Relaxed structures from a DFT study of As on Ga's site near the interface of HfO2 on GaAs(110)

They can include metastable forms and reference structures, such as a clean host or a free molecule. Learned potentials proposed many of the starting structures, and made any amorphous part.

A periodic cell (As97Ga95H8Hf78O156, charge -2), relaxed in HSE06:
434
Lattice="11.3358 12.0234 0 -11.3358 12.0234 0 -0.0142 0.5917 27.5038" pbc="T T T"
Ga -3.102 14.282 0.106
Ga 8.244 14.308 0.121
As -10.102 12.139 0.301
As 1.242 12.099 0.31
As -4.398 16.381 0.261
As 6.904 16.397 0.286
As 1.285 4.071 0.422
Ga 2.807 14.037 0.429
Ga -8.544 14.109 0.428
As 1.313 16.055 0.432
Ga -2.634 10.372 0.468
Ga 8.698 10.373 0.477
Ga -2.831 6.179 0.631
Ga 2.645 10.095 0.594
Ga -8.692 10.163 0.571
Ga -2.83 18.196 0.628
As 1.214 8.075 0.654
As -4.01 8.326 0.65
As 7.332 8.323 0.661
As 1.281 20.105 0.718
Ga 2.596 6.078 0.793
Ga 2.611 18.045 0.798
Ga 5.877 12.216 2.15
As -1.516 2.195 2.213
Ga -5.532 12.238 2.171
As -1.519 14.192 2.202
Ga 0.007 0.237 2.406
As -7.043 10.251 2.367
As 4.351 10.303 2.36
Ga 0.019 12.236 2.415
As 4.28 14.122 2.4
As -7.069 14.165 2.4
Ga -5.651 16.187 2.371
Ga 5.616 16.176 2.386
Ga -0.028 4.115 2.479
As 4.343 6.154 2.485
Ga -5.652 8.247 2.503
Ga 5.652 8.238 2.5
Ga -0.038 16.109 2.461
As 4.306 18.234 2.495
As -1.407 6.142 2.572
As -1.416 10.273 2.562
As -1.39 18.165 2.568
As -1.382 22.279 2.561
Ga -0.093 20.228 2.706
Ga -0.408 8.222 3.385
As 1.995 8.231 3.62
As 7.069 12.198 4.344
As -4.338 12.259 4.334
Ga -2.832 14.192 4.307
Ga 8.503 14.18 4.314
As 1.466 4.196 4.427
Ga -8.477 10.257 4.404
Ga 2.923 10.264 4.436
As 1.434 12.229 4.441
As -9.909 12.256 4.429
Ga -8.431 14.216 4.449
Ga 2.911 14.177 4.446
As 7.002 16.125 4.405
As -4.268 16.18 4.418
As 1.461 16.179 4.408
Ga -2.95 6.088 4.462
Ga 2.9 6.216 4.518
As -4.243 8.202 4.484
As 7.085 8.201 4.493
Ga 8.477 10.221 4.507
Ga -2.935 10.302 4.464
Ga -2.881 18.188 4.508
Ga 2.85 18.212 4.486
As 1.466 20.242 4.555
As -0.228 8.192 5.84
As -1.409 2.221 6.345
As -1.408 14.178 6.34
Ga 0.022 4.234 6.411
As -1.536 6.167 6.442
As -7.091 10.219 6.432
Ga -5.672 12.221 6.386
Ga 5.686 12.187 6.383
Ga 0.019 16.185 6.396
Ga 0.008 0.213 6.452
As 4.269 6.198 6.548
Ga -5.669 8.211 6.464
Ga 5.661 8.212 6.483
As -1.516 10.219 6.452
As 4.248 10.216 6.492
Ga 0.018 12.167 6.462
As -7.079 14.217 6.488
As 4.261 14.182 6.486
Ga -5.663 16.219 6.455
Ga 5.661 16.183 6.459
As -1.403 18.201 6.465
As 4.271 18.211 6.488
Ga 0.008 20.221 6.528
As -1.396 22.236 6.487
As 1.462 4.245 8.396
Ga -8.51 10.225 8.446
As -4.22 12.181 8.369
As 7.124 12.199 8.373
Ga -2.82 14.203 8.356
Ga 8.518 14.221 8.363
As 1.455 16.203 8.383
Ga -2.839 6.21 8.511
As -4.267 8.211 8.483
As 1.341 8.184 8.459
As 7.097 8.211 8.481
Ga 2.797 10.114 8.509
Ga -2.792 10.169 8.544
Ga 8.543 10.195 8.506
As -9.932 12.224 8.491
As 1.411 12.162 8.502
Ga -8.515 14.229 8.477
Ga 2.825 14.159 8.476
As -4.24 16.203 8.456
As 7.084 16.214 8.462
Ga -2.829 18.216 8.464
Ga 2.859 18.212 8.498
As 1.442 20.213 8.513
Ga 2.833 6.299 8.569
As -1.354 2.224 10.343
Ga -5.666 12.203 10.341
As -1.356 14.224 10.338
Ga 0.06 4.227 10.37
Ga 5.684 12.192 10.352
Ga 0.062 16.222 10.369
Ga 5.62 16.195 10.447
As -1.385 6.214 10.479
Ga 0.165 8.147 10.545
Ga -5.702 8.242 10.466
Ga 5.654 8.241 10.474
As -1.316 10.135 10.534
As -7.144 10.231 10.473
As 4.216 10.228 10.493
Ga -11.315 12.223 10.545
Ga 0.018 12.196 10.543
As -7.102 14.192 10.486
As 4.232 14.173 10.487
Ga -5.698 16.207 10.451
As -1.401 18.2 10.457
As 4.254 18.233 10.527
Ga 0.053 20.172 10.533
As -1.335 22.195 10.515
As 4.281 6.21 10.56
As -4.053 12.185 12.205
As 7.297 12.197 12.211
As 1.531 4.187 12.338
Ga -2.833 14.299 12.254
Ga 8.503 14.317 12.26
As 1.526 16.191 12.335
Ga -2.946 6.221 12.362
As -4.295 16.214 12.447
As 7.025 16.226 12.445
Ga -2.944 18.239 12.364
As -4.316 8.235 12.466
As 7.04 8.237 12.472
Ga -2.759 10.119 12.498
Ga 8.58 10.129 12.506
Ga -8.602 10.219 12.496
Ga 2.756 10.207 12.512
As 1.474 8.116 12.636
As -9.971 12.244 12.645
As 1.366 12.224 12.648
Ga 2.907 14.146 12.587
Ga -8.425 14.168 12.587
As 1.457 20.142 12.572
Ga 2.993 6.153 12.685
Ga 2.969 18.167 12.652
Ga -5.652 12.105 13.934
Ga 5.693 12.107 13.936
As -1.31 2.353 14.212
Ga 0.001 4.515 14.159
As -1.313 14.361 14.206
Ga -0.004 16.519 14.157
As -1.664 6.251 14.419
Ga -0.145 8.203 14.449
As -7.178 10.241 14.41
As 4.178 10.242 14.425
As -1.655 18.267 14.412
Ga -0.15 20.224 14.424
Ga -5.696 8.25 14.514
Ga 5.667 8.255 14.528
Ga -5.625 16.182 14.535
Ga 5.692 16.186 14.533
Ga -0.203 12.228 14.631
Ga 11.13 12.241 14.631
As -6.983 14.088 14.566
As 4.351 14.084 14.565
As -1.544 10.199 14.691
As -1.53 22.225 14.687
As 4.328 6.182 14.786
As 4.289 18.209 14.757
H -2.359 14.422 15.299
H 8.98 14.429 15.306
O 1.162 5.072 15.445
O 1.152 17.069 15.448
O -4.861 11.69 15.607
O 6.496 11.705 15.605
H -4.747 8.472 15.739
H 6.619 8.485 15.75
O -4.304 16.149 15.968
O 7.015 16.155 15.967
O 0.399 8.029 16.346
O 0.407 20.049 16.319
O 0.082 0.738 16.515
O 0.085 12.763 16.517
Hf -6.968 11.946 16.617
Hf 4.371 11.952 16.62
Hf -3.014 5.62 16.737
Hf -3 17.644 16.74
Hf 1.563 6.27 16.844
Hf 1.572 18.286 16.828
O -2.685 7.906 17.218
O -2.67 19.922 17.216
O -2.285 3.822 17.315
Hf -1.108 9.079 17.337
O -2.264 15.851 17.312
Hf -1.096 21.098 17.335
O -4.809 6.308 17.435
Hf -4.109 11.621 17.393
Hf 7.227 11.617 17.393
O -4.794 18.325 17.439
O -8.6 10.772 17.483
O 2.739 10.779 17.486
O -8.258 13.232 17.466
O -5.479 13.227 17.475
O 3.078 13.238 17.466
O 5.858 13.228 17.477
O 3.234 7.504 17.637
Hf -0.943 14.362 17.645
Hf -4.412 14.897 17.628
Hf 6.923 14.898 17.632
O 3.237 19.525 17.637
Hf -0.95 2.341 17.651
O 2.89 4.934 17.721
O -2.808 13.346 17.695
O 8.532 13.342 17.706
O 2.895 16.954 17.713
O -5.97 10.526 17.774
O 5.371 10.53 17.769
O -2.362 10.674 17.823
O 8.975 10.663 17.819
O -6.245 15.815 17.854
O 5.093 15.818 17.862
Hf 4.638 5.955 17.999
Hf 4.637 17.976 18.018
O 0.232 5.55 18.061
Hf -10.039 12.212 18.06
Hf 1.3 12.212 18.064
O 0.249 17.591 18.065
O 1.079 2.474 18.206
O 1.08 14.506 18.208
Hf -8.127 15.059 18.386
Hf 3.21 15.059 18.391
Hf -7.634 9.312 18.479
Hf 3.704 9.313 18.482
O -2.622 5.962 18.738
O 0.062 10.44 18.673
O -2.61 17.986 18.742
O 0.063 22.457 18.674
Hf -3.919 7.574 18.927
Hf -3.912 19.599 18.928
O -0.711 7.958 19.058
O -0.52 12.978 19.132
O 10.817 12.969 19.13
O -0.706 19.98 19.064
O -6.062 7.76 19.233
O 5.28 7.762 19.22
O -4.082 11.798 19.496
O 7.253 11.797 19.495
Hf -0.793 5.955 19.648
Hf -2.009 11.718 19.605
Hf 9.324 11.714 19.601
O -0.922 3.464 19.674
O -4.177 15.255 19.659
O 7.153 15.253 19.668
O -0.915 15.505 19.681
Hf -0.786 17.972 19.653
O 2.156 9.097 19.862
O -3.665 9.281 19.869
O 7.676 9.282 19.879
O 2.151 21.114 19.868
O 2.252 3.75 20.05
O -9.4 12.71 19.985
O 1.94 12.725 19.983
O -6.993 14.175 20.04
O 4.344 14.184 20.045
O -6.42 17.265 19.978
O 4.916 17.263 19.989
O 2.253 15.79 20.055
O -7.124 10.36 20.219
O 4.218 10.367 20.217
Hf 0.718 2.418 20.436
Hf 0.165 9.172 20.372
Hf 0.721 14.452 20.438
Hf 0.16 21.198 20.379
Hf -5.055 10.483 20.657
Hf 6.282 10.488 20.663
O -4.089 6.828 20.829
O -4.089 18.848 20.823
Hf -2.559 3.402 20.933
Hf -2.559 15.433 20.932
O 0.674 6.385 21.031
O -2.398 13.289 20.974
O 8.937 13.285 20.973
Hf -5.809 15.488 20.968
Hf 5.527 15.487 20.982
O -1.212 10.609 21.081
O 0.668 18.408 21.055
O -1.213 22.637 21.085
O -1.935 5.293 21.225
Hf -7.844 12.626 21.244
Hf 3.492 12.628 21.249
O -1.938 17.325 21.232
Hf 5.258 6.811 21.253
Hf 5.26 18.831 21.264
O 3.291 7.074 21.444
O 3.289 19.097 21.451
Hf 2.266 5.171 21.554
O -5.916 12.108 21.614
O 5.419 12.111 21.622
Hf 2.267 17.19 21.575
O -1.283 8.051 21.674
Hf -8.214 9.168 21.746
O -1.281 20.082 21.684
Hf 3.125 9.175 21.758
O -6.05 8.83 21.886
O 5.291 8.831 21.875
O 0.157 1.292 22.085
O 0.892 3.697 22.104
O 0.164 13.318 22.078
O 0.899 15.723 22.118
O -4.124 16.361 22.113
O 7.222 16.361 22.124
O 1.142 8.917 22.216
O -7.23 16.299 22.234
O 1.14 20.945 22.232
O -3.816 10.844 22.343
O 7.537 10.869 22.34
O 4.11 16.31 22.256
O 3.032 11.079 22.544
Hf -3.162 6.265 22.586
O -8.283 11.068 22.559
O -8.449 13.897 22.583
O 2.893 13.91 22.583
Hf -3.175 18.294 22.588
Hf -2.129 9.575 22.749
O -5.411 14.341 22.705
O 5.925 14.348 22.716
Hf -2.149 21.603 22.745
O -2.018 2.991 22.852
Hf -1.665 12.932 22.871
Hf 9.664 12.921 22.868
O -2.025 15.022 22.85
Hf 0.202 7.255 23.063
Hf 0.193 19.275 23.067
O -5.46 6.513 23.182
O -5.466 18.532 23.174
O -3.59 8.27 23.343
O -3.608 20.3 23.326
O 1.782 5.886 23.364
Hf -5.08 12.273 23.405
Hf 6.25 12.282 23.418
O 1.779 17.928 23.388
O -1.351 6.061 23.613
O -1.359 18.09 23.623
Hf 0.941 2.428 23.743
Hf 0.963 14.426 23.746
O -1.321 11.157 23.792
O -1.312 23.17 23.801
Hf -5.529 8.651 23.917
Hf 5.768 8.654 23.923
O 3.538 8.887 23.944
O -7.809 8.849 23.95
O -3.429 13.164 24.037
O 7.91 13.171 24.045
Hf -7.115 15.063 23.957
Hf 4.226 15.058 23.976
Hf -3.74 15.208 24.012
Hf 7.611 15.215 24.024
O -1.057 8.608 24.164
O -1.087 20.628 24.181
O -5.799 10.605 24.306
O 5.554 10.61 24.309
O -3.523 5.33 24.484
O -6.75 12.973 24.479
O 4.574 12.965 24.475
O -3.532 17.345 24.478
O -0.622 1.446 24.608
Hf 3.396 11.345 24.556
Hf -7.925 11.377 24.554
O -0.615 13.476 24.6
O -9.619 12.434 24.668
O 1.729 12.464 24.66
O 2.422 3.217 24.828
O 4.01 5.03 24.764
O 2.423 15.254 24.833
O 4.01 17.063 24.804
O 0.183 4.228 24.876
O 0.181 16.265 24.898
O -5.418 15.552 25.012
O 5.926 15.559 25.016
O 0.88 7.265 25.131
Hf -5.525 17.701 25.198
Hf 5.82 17.704 25.206
O 0.878 19.312 25.166
Hf 2.037 5.261 25.277
O 0.968 9.909 25.251
Hf 2.028 17.277 25.294
O 0.952 21.899 25.334
Hf -1.505 5.108 25.38
Hf -0.021 11.665 25.392
Hf -1.524 17.114 25.38
Hf -0.033 23.698 25.401
O -5.652 7.621 25.56
O 5.705 7.614 25.563
Hf 2.512 8.536 25.744
Hf 2.54 20.568 25.676
O -2.505 3.397 25.784
O -2.512 15.39 25.767
Hf -0.583 8.581 26.099
Hf -0.61 20.601 26.086
O -7.93 10.321 26.313
O 3.429 10.324 26.31
O 3.12 6.739 26.388
O 3.099 18.799 26.423
O -1.606 6.8 26.564
O -1.323 10.445 26.584
O -1.596 18.813 26.565
O -1.325 22.456 26.598
H 3.863 14.635 26.782
H -7.481 14.66 26.79
H -4.921 8.868 26.957
H 6.436 8.867 26.957
As -4.302 12.732 27.494
As 7.081 12.755 27.474
